First-principles data

An In atom (with a share of the trapped electrons; neighbours O at 2.08, 2.20, 2.23 and 2.27 Å; nearest metal In at 3.09 Å; 1.98 Å from the defect) at an O vacancy (charge 0; the missing O was bonded to 4 In; nearest metals In at 1.7 Å, In at 2.0 Å, In at 2.3 Å, In at 2.7 Å and In at 3.4 Å) in amorphous In2O3 was studied in LAK on r2SCAN geometries (remark: such values missed their lab check, which had only other elements; a learned potential made the glass), where its quadrupole coupling constant C_Q of ¹¹⁵In equals -140 MHz and its EFG asymmetry parameter η equals 0.88.
Vacancy-mediated Cu diffusion in NbSi2 in P6_222, #180 (substituting for Nb, as a complex with a vacant Nb site) was studied in RPBE on r2SCAN geometries (remark: not checked against measurements), where its solute–vacancy binding energy (positive = attractive) equals 0.12 eV.
Within PBEsol on HSE06 geometries, a complex of a Si-on-N antisite and a substitutional C impurity at the N site in β-Si3N4 (charge -1, spin 1/2, on the N site with 3 Si at a mean 1.73 Å and the N site with 3 Si at a mean 1.73 Å, about C1 symmetry, nucleus: Si with 3 N at 1.73 to 1.74 Å and 1 Si at 2.19 Å, 3.55 Å from the atom with the most spin) (remark: this charge is never the stable one; the isotropic part lacks core polarization) is found to have an isotropic part of the ²⁹Si hyperfine tensor of -61.5 MHz and a ²⁹Si anisotropic hyperfine parameter b (with A∥ = a + 2b) of -2.59 MHz.
A Zn atom (bonded to 3 O; to 4 O without the defect; 3.42 Å from the defect) at an O vacancy with one H 3.6 Å away (charge -1; as H on metal; the missing O was bonded to 1 In and 3 Zn; the metals nearest to the vacant site are In at 2.0 Å, Zn at 2.1 Å, In at 2.4 Å, In at 2.6 Å and Zn at 3.1 Å) in indium zinc oxide (amorphous, 1 In per 1 Zn) was studied in r2SCAN meta-GGA (remark: not checked against measurements; a learned potential made the glass; it may ionize in a larger cell; metals trap two of the electrons, and in HSE06 such forms are almost never as stable as charge +1; without the cell's charged background, about 0.2 eV higher per unit of positive charge; with the core hole its sign may differ), where its initial-state Zn 1s core-level shift (CLS) from the mean Zn binding energy in the defect-free film equals 0.81 eV and its Zn 1s binding energy shift in the initial-state approximation, relative to the same atom without the defect equals 0.50 eV.